DFT results

Na2ThPuN4 (P2/m)
functional: r²SCAN
electron effective mass mn* (density of states): 7.6 m₀
effective DOS Nc (T = 300 K): 5.3e+20 cm^-3
CB1–CB2 separation within the CBM spin channel: 0.39 eV
hole effective mass: 1.4 m₀
mdh*: 5.6 m₀
effective valence band density of states (300 K): 3.3e+20 cm^-3

KBa₃US₆ (R-3c)
functional: r2SCAN+rVV10
electron effective mass mn* (density of states): 9.0 m₀
effective DOS Nc (T = 300 K): 6.8e+20 cm^-3
CB1–CB2 separation within the CBM spin channel: 0.00 eV
mdh*: 25 m₀
effective valence band density of states (300 K): 3.1e+21 cm^-3
ΔE to next VB (same spin): 0.48 eV

ordered K₀.₂Na₀.₈H (C2/m)
functional: r²SCAN
electron effective mass mn* (density of states): 1.2 m₀
effective DOS Nc (T = 300 K): 3.4e+19 cm^-3
gap to the next-higher conduction band: 1.07 eV
hole effective mass: 2.7 m₀
mdh*: 9.2 m₀
effective valence band density of states (300 K): 7e+20 cm^-3

EuClF (P4/nmm)
functional: r²SCAN
electron effective mass mn* (density of states): 0.32 m₀
effective DOS Nc (T = 300 K): 4.6e+18 cm^-3
CB1–CB2 separation within the CBM spin channel: 0.35 eV
energy distance to the bottom of the conduction band of opposite spin: 0.50 eV
mdh*: 37 m₀
effective valence band density of states (300 K): 5.6e+21 cm^-3

Pr(HF)(BF4)2F (P21/m)
functional: r²SCAN
electron effective mass mn* (density of states): 4.6 m₀
effective DOS Nc (T = 300 K): 2.5e+20 cm^-3
gap to the next-higher conduction band: 0.12 eV
hole effective mass: 5.7 m₀
mdh*: 10 m₀
effective valence band density of states (300 K): 8e+20 cm^-3

Ba₂SrWO₆ (Fm-3m)
functional: r²SCAN
electron effective mass mn* (density of states): 2.0 m₀
effective DOS Nc (T = 300 K): 7.1e+19 cm^-3
gap to the next-higher conduction band: 0.98 eV
hole effective mass: 2.8 m₀
mdh*: 8.6 m₀
effective valence band density of states (300 K): 6.3e+20 cm^-3

Rb₂EuCdBi₂ (P-4m2)
functional: r2SCAN+rVV10
electron effective mass mn* (density of states): 0.61 m₀
effective DOS Nc (T = 300 K): 1.2e+19 cm^-3
CB1–CB2 separation within the CBM spin channel: 0.86 eV
ΔE to next VB (same spin): 0.00 eV

RbRh(SeO4)2 (R-3)
functional: r²SCAN
electron effective mass mn* (density of states): 12 m₀
effective DOS Nc (T = 300 K): 1.1e+21 cm^-3
gap to the next-higher conduction band: 0.06 eV
hole effective mass: 25 m₀
mdh*: 30 m₀
effective valence band density of states (300 K): 4.1e+21 cm^-3

LiAgMgBr₄ (Imma)
functional: r2SCAN+rVV10
electron effective mass mn* (density of states): 0.29 m₀
effective DOS Nc (T = 300 K): 3.9e+18 cm^-3
gap to the next-higher conduction band: 0.98 eV
hole effective mass: 1.6 m₀
mdh*: 2.8 m₀
effective valence band density of states (300 K): 1.2e+20 cm^-3

C₁₃H₁₉NO₃ (P-1)
functional: r2SCAN+rVV10
electron effective mass mn* (density of states): 4.2 m₀
effective DOS Nc (T = 300 K): 2.2e+20 cm^-3
gap to the next-higher conduction band: 0.03 eV
hole effective mass: 10 m₀
mdh*: 9.9 m₀
effective valence band density of states (300 K): 7.8e+20 cm^-3

Na₂LiBi (P6₃/mmc)
functional: r2SCAN+rVV10
electron effective mass mn* (density of states): 0.082 m₀
effective DOS Nc (T = 300 K): 5.9e+17 cm^-3
gap to the next-higher conduction band: 1.92 eV
hole effective mass: 0.84 m₀
mdh*: 2.3 m₀
effective valence band density of states (300 K): 8.8e+19 cm^-3

Sr5Ca3Mn5Ti3O24 (P1)
functional: r2SCAN+U
electron effective mass mn* (density of states): 1.3 m₀
effective DOS Nc (T = 300 K): 3.9e+19 cm^-3
CB1–CB2 separation within the CBM spin channel: 0.16 eV
energy distance to the bottom of the conduction band of opposite spin: 0.00 eV
hole effective mass: 2.5 m₀
mdh*: 3.8 m₀

Rb₂CaP₄O₁₂ (I-4)
functional: r²SCAN
electron effective mass mn* (density of states): 0.53 m₀
effective DOS Nc (T = 300 K): 9.7e+18 cm^-3
gap to the next-higher conduction band: 1.46 eV
hole effective mass: 19 m₀
mdh*: 16 m₀
effective valence band density of states (300 K): 1.7e+21 cm^-3

BaCa2Zr2O7 (Imm2)
functional: r²SCAN
electron effective mass mn* (density of states): 0.91 m₀
effective DOS Nc (T = 300 K): 2.2e+19 cm^-3
gap to the next-higher conduction band: 0.12 eV
hole effective mass: 1.9 m₀
mdh*: 4.0 m₀
effective valence band density of states (300 K): 2e+20 cm^-3

Ti₃Ni₄Sb₄ (I-42m)
functional: r²SCAN
electron effective mass mn* (density of states): 2.6 m₀
effective DOS Nc (T = 300 K): 1e+20 cm^-3
gap to the next-higher conduction band: 0.00 eV
hole effective mass: 0.99 m₀
mdh*: 2.8 m₀
effective valence band density of states (300 K): 1.2e+20 cm^-3

LaAgOS (P4/nmm)
functional: r²SCAN
electron effective mass mn* (density of states): 0.39 m₀
effective DOS Nc (T = 300 K): 6.1e+18 cm^-3
gap to the next-higher conduction band: 1.24 eV
hole effective mass: 0.87 m₀
mdh*: 1.7 m₀
effective valence band density of states (300 K): 5.4e+19 cm^-3